At the anisotropic Eliashberg theory in r2SCAN level, ZrN (P6$_3$/mmc) shows an anisotropic Eliashberg Tc with the r2SCAN functional (incl. SOC correction, if any) of 0.0 K.